Simulation summary

crystal, space group, functional, net moment [μB/atom]
rhombohedral LiSmS2, R-3m, r2SCAN, 1.2